Relaxed structures from a DFT study of Zn on Al's site at the Al core of the 30° Shockley partial in AlP (F-43m)

They can include metastable forms and reference structures, such as a clean host or a free molecule. Learned potentials proposed many of the starting structures, and made any amorphous part.

The defect in the dipole's cell (Al287P288Zn, charge +2, net moment 1 μB), relaxed in r2SCAN:
576
Lattice="20.7067 -18.9869 0.9243 19.6401 18.9869 -0.847 0 0 15.4947" pbc="T T T"
P 12.066 9.077 -0.359
Al 14.318 9.861 -0.251
Al 27.743 9.872 -0.304
P 16.601 5.922 -0.195
P 23.322 5.914 -0.159
Al 18.841 6.704 -0.162
Al 25.545 6.711 -0.211
P 18.815 9.074 -0.184
P 25.519 9.075 -0.225
Al 21.052 9.859 -0.178
P 14.342 12.242 -0.236
P 21.054 12.23 -0.152
Al 16.593 13.025 -0.164
Al 23.286 13.018 -0.179
P 21.161 2.753 -0.074
Al 23.382 3.548 -0.092
Al 16.668 3.555 -0.125
P 16.653 15.403 -0.088
P 23.307 15.388 -0.111
Al 18.908 16.204 -0.062
Al 14.697 0.402 0.044
Al 28.018 0.428 0.049
P 12.534 -0.445 0.128
P 19.062 -0.4 0.058
Al 21.288 0.386 0.053
Al 19.194 -2.767 0.168
Al 25.952 -2.774 0.246
Al 12.558 -2.818 0.271
P 28.295 -6.713 0.379
Al 10.361 -6.076 0.444
P 10.398 -3.752 0.449
P 30.564 -3.48 0.385
Al 30.538 -5.886 0.469
P 8.103 -6.762 0.568
Al 5.883 -2.796 0.675
Al 32.849 -2.757 0.743
P 5.93 -0.413 0.808
Al 3.773 0.426 0.908
P 33.086 -0.407 1.028
P 39.789 -0.405 1.001
Al 37.571 0.398 1.048
P 4.087 2.781 1.149
Al 6.364 3.548 1.219
P 6.419 5.92 1.323
Al 33.335 3.656 1.376
P 33.368 6.005 1.435
Zn 31.113 0.641 1.508
Al 8.681 6.677 1.501
P 9.253 -0.593 1.608
P 11.031 2.712 1.608
P 31.129 2.926 1.588
Al 28.887 6.763 1.606
P 28.875 9.117 1.618
Al 10.941 9.884 1.556
Al 13.271 3.544 1.725
P 13.216 5.915 1.651
P 26.675 5.937 1.719
Al 15.463 6.703 1.728
P 15.448 9.078 1.698
Al 17.693 9.861 1.75
Al 24.401 9.859 1.719
P 24.397 12.227 1.743
P 17.799 2.759 1.834
P 24.509 2.754 1.85
Al 26.712 3.572 1.778
P 19.967 5.915 1.784
Al 22.198 6.703 1.776
P 22.171 9.071 1.757
P 17.708 12.236 1.774
Al 19.949 13.026 1.793
Al 20.032 3.547 1.85
P 20 15.4 1.867
Al 22.239 16.204 1.851
P 15.727 -0.398 2.034
P 22.438 -0.408 1.995
P 29.134 -0.391 2.024
Al 11.359 0.383 1.981
Al 17.949 0.395 1.994
Al 24.656 0.388 1.981
P 18.092 -16.216 2.098
Al 20.331 -15.415 2.069
P 20.333 -3.558 2.111
Al 15.855 -2.767 2.136
Al 22.566 -2.776 2.122
P 20.393 -13.044 2.154
Al 22.636 -12.256 2.167
Al 15.958 -12.217 2.207
P 15.95 -9.856 2.24
P 22.657 -9.882 2.2
Al 18.183 -9.076 2.198
Al 24.902 -9.101 2.246
P 18.157 -6.709 2.187
P 24.896 -6.725 2.223
Al 20.391 -5.927 2.174
P 13.637 -3.57 2.229
P 27.11 -3.562 2.213
Al 13.679 -5.939 2.265
Al 27.14 -5.939 2.293
Al 9.225 -2.898 2.3
Al 29.348 -2.741 2.261
P 29.408 -9.918 2.386
Al 11.471 -9.101 2.37
P 11.457 -6.743 2.404
P 31.665 -6.707 2.433
Al 6.983 -5.979 2.514
Al 33.924 -5.95 2.617
P 6.999 -3.615 2.563
Al 7.241 0.394 2.617
P 33.973 -3.568 2.687
Al 36.244 -2.786 2.777
P 2.74 -0.407 2.854
Al 0.531 0.403 2.899
P 36.423 -0.409 2.966
Al 34.228 0.43 2.963
P 7.544 2.714 3.14
P 34.403 2.789 3.278
Al 32.248 6.758 3.393
Al 9.826 3.457 3.481
Al 29.992 3.67 3.507
P 9.819 5.852 3.465
P 30.007 6.013 3.536
P 12.066 9.074 3.515
Al 12.064 6.685 3.567
P 25.527 9.085 3.647
Al 14.316 9.862 3.624
Al 27.751 9.886 3.565
P 14.337 12.244 3.64
P 14.408 2.752 3.701
P 27.828 2.784 3.722
P 16.595 5.913 3.679
P 23.327 5.918 3.713
Al 18.837 6.701 3.712
Al 25.549 6.72 3.659
P 18.817 9.073 3.689
Al 21.055 9.862 3.696
P 21.066 12.236 3.72
Al 16.589 13.024 3.71
Al 23.301 13.03 3.693
P 21.165 2.755 3.797
Al 16.656 3.542 3.752
Al 23.384 3.551 3.777
P 16.641 15.401 3.786
P 23.356 15.407 3.76
Al 18.893 16.2 3.813
P 19.096 -0.404 3.925
Al 14.541 0.393 3.937
Al 21.311 0.389 3.918
Al 27.954 0.424 3.882
P 21.431 -16.212 4.001
Al 16.996 -15.405 4.048
Al 23.682 -15.416 4.017
Al 19.207 -2.771 4.04
P 12.281 -0.409 4.047
P 25.765 -0.413 3.952
P 17.046 -13.035 4.131
P 23.751 -13.045 4.107
Al 19.283 -12.245 4.099
P 19.293 -9.874 4.133
Al 21.533 -9.09 4.133
P 21.515 -6.718 4.119
Al 17.037 -5.929 4.126
Al 23.756 -5.94 4.146
P 16.983 -3.562 4.067
P 23.705 -3.566 4.079
Al 12.494 -2.774 4.15
Al 25.943 -2.783 4.115
Al 26.002 -12.264 4.175
P 26.033 -9.886 4.195
Al 14.832 -9.084 4.189
P 14.809 -6.722 4.185
P 12.604 -9.879 4.276
Al 28.283 -9.105 4.3
P 28.292 -6.714 4.254
Al 10.307 -5.915 4.325
Al 30.537 -5.898 4.343
P 10.259 -3.51 4.337
P 30.554 -3.492 4.257
P 8.097 -6.737 4.44
Al 5.958 -2.792 4.543
Al 32.832 -2.787 4.616
P 6.223 -0.416 4.634
Al 3.957 0.393 4.754
P 33.077 -0.397 4.906
P 39.735 -0.408 4.881
Al 37.529 0.406 4.926
P 4.119 2.762 5.013
Al 6.384 3.537 5.075
Al 33.363 3.642 5.246
P 6.428 5.913 5.185
P 33.358 5.99 5.317
Al 31.089 0.642 5.391
Al 8.685 6.677 5.368
Al 10.942 9.884 5.43
P 10.987 2.682 5.508
P 31.117 2.931 5.458
P 13.204 5.897 5.529
Al 28.878 6.768 5.482
P 28.872 9.12 5.488
Al 13.247 3.519 5.609
P 26.669 5.94 5.594
Al 15.456 6.693 5.601
Al 22.199 6.701 5.648
P 15.445 9.07 5.569
P 22.17 9.069 5.63
Al 17.692 9.857 5.622
Al 24.4 9.856 5.592
P 17.71 12.233 5.643
P 24.392 12.221 5.62
P 17.804 2.758 5.704
P 24.501 2.756 5.724
Al 20.035 3.546 5.722
Al 26.701 3.577 5.65
P 19.968 5.914 5.656
Al 19.952 13.025 5.662
P 20.005 15.4 5.73
Al 22.244 16.208 5.709
P 15.743 -0.405 5.844
Al 17.959 0.393 5.835
Al 20.322 -15.412 5.945
P 22.419 -0.411 5.878
P 29.104 -0.399 5.879
Al 24.63 0.391 5.865
P 18.079 -16.212 5.974
P 20.389 -13.041 6.028
Al 22.631 -12.249 6.042
P 20.329 -3.561 5.992
Al 15.855 -2.772 5.991
Al 22.561 -2.779 5.999
Al 15.953 -12.224 6.083
P 15.945 -9.862 6.12
P 22.656 -9.877 6.073
Al 18.179 -9.08 6.075
Al 24.902 -9.098 6.122
P 18.153 -6.712 6.066
P 24.897 -6.721 6.098
Al 13.682 -5.946 6.121
Al 20.388 -5.931 6.051
P 13.638 -3.578 6.061
P 27.109 -3.555 6.088
Al 29.358 -2.775 6.146
Al 11.239 0.373 6.066
Al 11.47 -9.106 6.21
P 11.459 -6.75 6.208
Al 27.142 -5.938 6.169
P 29.41 -9.918 6.257
P 31.665 -6.707 6.309
Al 6.978 -5.99 6.399
Al 9.198 -2.893 6.401
Al 33.922 -5.943 6.492
P 6.977 -3.63 6.475
P 33.964 -3.553 6.569
Al 36.241 -2.786 6.653
P 2.765 -0.4 6.656
Al 0.549 0.404 6.725
Al 7.119 0.416 6.706
P 36.394 -0.406 6.85
Al 34.201 0.443 6.917
P 7.506 2.751 7.036
P 9.208 -0.584 7.08
P 34.394 2.797 7.169
P 9.812 5.865 7.341
Al 32.241 6.774 7.273
Al 9.803 3.476 7.368
Al 29.979 3.663 7.426
P 30.005 6.008 7.404
Al 12.062 6.687 7.441
P 12.067 9.076 7.388
Al 27.741 9.873 7.439
Al 25.542 6.712 7.537
P 25.519 9.075 7.522
Al 14.319 9.861 7.494
P 14.343 12.243 7.506
P 14.433 2.756 7.571
P 27.815 2.788 7.594
Al 16.669 3.554 7.622
P 16.601 5.921 7.552
P 23.32 5.915 7.588
Al 18.842 6.703 7.585
P 18.816 9.073 7.563
Al 21.053 9.858 7.569
P 21.055 12.229 7.594
Al 16.596 13.023 7.58
Al 23.286 13.017 7.567
P 23.308 15.388 7.635
P 21.159 2.752 7.674
Al 23.379 3.548 7.656
P 16.656 15.401 7.653
Al 18.911 16.204 7.682
P 19.059 -0.401 7.804
P 25.767 -0.411 7.816
Al 14.698 0.402 7.791
Al 21.284 0.385 7.797
Al 27.952 0.438 7.783
P 21.438 -16.213 7.864
Al 16.996 -15.404 7.928
Al 23.69 -15.417 7.877
P 16.965 -3.556 7.943
Al 19.193 -2.769 7.915
P 12.535 -0.445 7.875
P 17.044 -13.036 8.007
P 23.754 -13.046 7.972
Al 26.008 -12.273 8.042
Al 19.282 -12.246 7.974
P 19.294 -9.876 8.007
Al 21.533 -9.091 8.009
P 21.517 -6.719 7.993
Al 17.026 -5.925 8.001
Al 23.757 -5.939 8.021
P 23.706 -3.566 7.953
Al 12.558 -2.819 8.018
Al 25.941 -2.78 7.994
P 12.585 -9.853 8.15
P 26.034 -9.892 8.067
Al 14.822 -9.077 8.064
P 14.793 -6.711 8.062
P 28.292 -6.716 8.129
P 30.556 -3.491 8.141
Al 28.284 -9.109 8.173
Al 10.361 -6.076 8.19
Al 30.537 -5.9 8.22
P 10.398 -3.752 8.196
P 8.103 -6.761 8.313
Al 5.884 -2.796 8.421
Al 32.831 -2.76 8.508
P 5.931 -0.413 8.553
P 39.788 -0.405 8.739
Al 3.775 0.427 8.652
P 33.014 -0.373 8.824
Al 37.572 0.401 8.783
P 4.088 2.781 8.895
Al 6.365 3.548 8.966
Al 33.341 3.646 9.14
P 6.42 5.92 9.07
P 33.358 5.994 9.188
Al 8.682 6.677 9.249
P 31.104 2.939 9.349
Al 10.942 9.882 9.305
P 9.253 -0.593 9.356
P 11.031 2.712 9.355
P 13.216 5.915 9.399
Al 28.877 6.773 9.354
P 15.449 9.077 9.443
P 28.871 9.125 9.362
Al 13.271 3.543 9.473
Al 26.708 3.573 9.543
P 19.967 5.914 9.531
P 26.671 5.937 9.469
Al 15.464 6.702 9.474
Al 22.198 6.703 9.525
P 22.171 9.071 9.505
Al 17.694 9.861 9.496
Al 24.401 9.86 9.467
P 17.709 12.235 9.519
P 24.397 12.227 9.49
Al 19.951 13.025 9.539
P 17.799 2.759 9.582
P 24.505 2.756 9.6
Al 20.032 3.546 9.6
P 20.002 15.4 9.612
Al 22.24 16.204 9.597
P 22.423 -0.411 9.744
P 29.049 -0.412 9.74
Al 11.36 0.383 9.729
Al 17.949 0.395 9.742
Al 24.634 0.39 9.736
Al 31.106 0.653 9.743
P 18.091 -16.215 9.843
Al 20.332 -15.414 9.814
P 15.727 -0.399 9.782
P 20.392 -13.044 9.901
Al 22.636 -12.256 9.914
P 22.656 -9.883 9.947
Al 18.18 -9.08 9.946
P 18.154 -6.712 9.934
Al 20.388 -5.93 9.922
P 20.329 -3.561 9.859
Al 15.855 -2.767 9.883
Al 22.561 -2.778 9.871
Al 15.952 -12.223 9.957
P 15.945 -9.861 9.988
Al 24.902 -9.102 9.994
P 24.894 -6.725 9.971
Al 13.678 -5.939 10.012
Al 27.138 -5.942 10.044
P 13.637 -3.57 9.977
P 27.1 -3.562 9.963
Al 9.225 -2.897 10.046
Al 29.341 -2.769 10.022
P 29.409 -9.918 10.134
Al 11.47 -9.1 10.118
P 11.457 -6.742 10.151
P 31.669 -6.709 10.182
Al 6.982 -5.979 10.26
P 6.998 -3.615 10.309
Al 33.929 -5.952 10.36
P 33.983 -3.569 10.429
Al 7.241 0.394 10.365
Al 36.257 -2.792 10.522
P 2.744 -0.407 10.596
Al 0.536 0.405 10.638
P 36.46 -0.417 10.703
Al 34.272 0.405 10.756
P 7.544 2.714 10.888
P 34.408 2.776 11.033
Al 32.246 6.763 11.149
Al 9.826 3.456 11.228
P 9.819 5.851 11.213
Al 29.998 3.705 11.308
P 29.998 6.04 11.281
Al 12.064 6.684 11.315
P 12.067 9.073 11.263
Al 27.749 9.89 11.313
P 14.408 2.752 11.449
P 16.595 5.914 11.427
Al 25.548 6.72 11.411
P 18.816 9.074 11.437
P 25.526 9.085 11.395
Al 14.318 9.858 11.369
Al 21.054 9.863 11.444
P 14.34 12.239 11.382
Al 23.301 13.031 11.441
P 21.166 2.755 11.547
P 27.839 2.775 11.472
Al 16.656 3.543 11.5
Al 23.385 3.551 11.531
P 23.326 5.919 11.462
Al 18.837 6.701 11.46
P 21.066 12.237 11.468
Al 16.592 13.021 11.457
P 16.648 15.397 11.533
P 23.355 15.408 11.508
Al 18.898 16.2 11.559
P 21.432 -16.211 11.745
P 19.095 -0.404 11.675
P 25.746 -0.414 11.699
Al 14.542 0.393 11.685
Al 21.31 0.389 11.672
Al 27.936 0.405 11.672
Al 16.999 -15.406 11.797
Al 23.683 -15.415 11.763
Al 19.283 -12.245 11.846
P 16.983 -3.562 11.815
P 23.702 -3.568 11.828
Al 19.207 -2.771 11.789
P 12.281 -0.409 11.795
P 17.046 -13.036 11.879
P 23.752 -13.044 11.854
Al 26.003 -12.263 11.922
P 19.293 -9.874 11.88
P 26.034 -9.884 11.943
Al 14.832 -9.083 11.938
Al 21.532 -9.09 11.881
P 14.81 -6.721 11.933
P 21.515 -6.719 11.866
Al 17.037 -5.929 11.874
Al 23.755 -5.94 11.896
Al 12.494 -2.773 11.897
Al 25.938 -2.781 11.873
P 12.605 -9.876 12.023
Al 28.285 -9.103 12.048
P 28.296 -6.71 12.001
P 30.57 -3.484 12.004
Al 10.307 -5.913 12.072
Al 30.542 -5.894 12.091
P 10.259 -3.508 12.084
P 8.096 -6.734 12.187
Al 5.957 -2.792 12.291
Al 32.859 -2.781 12.366
P 6.221 -0.416 12.381
Al 3.955 0.393 12.501
P 39.756 -0.411 12.623
P 33.156 -0.418 12.683
Al 37.556 0.406 12.671
Al 31.096 0.653 12.734
P 4.118 2.762 12.76
Al 6.383 3.537 12.823
P 6.428 5.913 12.932
Al 33.36 3.641 13
P 33.364 5.993 13.065
Al 8.685 6.678 13.115
P 31.132 2.926 13.206
Al 28.875 6.779 13.235
P 28.87 9.13 13.237
Al 10.942 9.886 13.177
P 10.986 2.682 13.255
P 13.204 5.896 13.277
P 26.671 5.935 13.342
Al 15.455 6.693 13.349
P 15.445 9.07 13.318
Al 24.4 9.857 13.341
Al 13.247 3.519 13.357
Al 26.715 3.569 13.405
P 19.968 5.915 13.404
Al 22.199 6.702 13.397
P 22.17 9.07 13.378
Al 17.691 9.858 13.37
P 17.709 12.233 13.393
P 24.392 12.222 13.368
Al 19.951 13.026 13.411
P 17.804 2.759 13.452
P 24.509 2.756 13.474
Al 20.035 3.547 13.471
P 20.004 15.4 13.48
Al 22.243 16.208 13.458
P 15.743 -0.404 13.593
P 22.425 -0.409 13.631
P 29.168 -0.367 13.601
Al 17.959 0.394 13.585
Al 24.639 0.39 13.626
P 18.086 -16.211 13.719
Al 20.326 -15.41 13.691
P 20.33 -3.56 13.74
Al 15.855 -2.771 13.739
Al 22.562 -2.777 13.749
P 20.392 -13.04 13.775
Al 15.955 -12.222 13.832
Al 22.634 -12.247 13.789
P 22.658 -9.875 13.82
Al 18.181 -9.078 13.823
P 18.154 -6.711 13.814
P 24.901 -6.717 13.845
Al 20.389 -5.929 13.799
P 13.639 -3.577 13.808
P 27.122 -3.546 13.833
Al 11.239 0.373 13.813
P 15.947 -9.859 13.868
Al 24.904 -9.094 13.869
Al 13.682 -5.944 13.869
Al 27.147 -5.929 13.916
Al 29.368 -2.737 13.884
P 29.41 -9.918 14.004
Al 11.47 -9.102 13.959
P 11.459 -6.746 13.955
P 31.666 -6.706 14.056
Al 6.978 -5.989 14.148
Al 9.197 -2.892 14.148
Al 33.927 -5.952 14.237
P 6.976 -3.63 14.223
P 33.98 -3.573 14.31
Al 36.249 -2.785 14.4
P 2.765 -0.4 14.406
Al 0.549 0.404 14.478
Al 7.117 0.415 14.454
P 36.443 -0.41 14.589
Al 34.251 0.431 14.667
P 9.206 -0.584 14.828
P 7.504 2.75 14.784
P 34.407 2.794 14.914
Al 32.242 6.779 15.018
Al 9.802 3.476 15.116
P 9.811 5.865 15.088
P 30.009 6.011 15.143
Al 30.009 3.661 15.18
Al 12.061 6.688 15.188
P 14.432 2.756 15.319
P 27.838 2.783 15.342
P 21.438 -16.212 15.613
Al 23.69 -15.417 15.625
P 25.809 -0.404 15.561
Al 16.998 -15.404 15.675
P 23.755 -13.046 15.719
Al 19.286 -12.244 15.721
P 21.521 -6.716 15.74
Al 17.027 -5.923 15.748
P 16.966 -3.554 15.691
P 23.714 -3.562 15.699
P 17.051 -13.034 15.753
Al 26.008 -12.272 15.789
P 19.298 -9.873 15.754
P 26.035 -9.891 15.814
Al 14.823 -9.074 15.811
Al 21.536 -9.088 15.756
P 14.795 -6.709 15.809
Al 23.761 -5.935 15.768
P 12.587 -9.848 15.896
Al 28.285 -9.106 15.92
